DFT results

## orthorhombic RuWO₄ (Cmmm), (100)-oriented surface, thickness t = 13.5 Å
rev-vdW-DF2 results
work function: 5.93 eV

## tetragonal PtTl₂Cl₄Br₂ (I4/mmm)
HISS results
calculated band gap: 2.97 eV

## rhombohedral NbCu₃S₃Se (R3m), Mg_{Cu}, on 1 of 12 sublattice sites
r2SCAN+rVV10 results
net spin moment of the cell: 1 μB
largest spin moment on one atom: 0.278 μB

## tetragonal InAlAu₁₀Mn₂ (I4/mmm)
LDA results
remark: doubtful: it includes the strain energy of another functional's geometry
formation energy: 0.00 eV per atom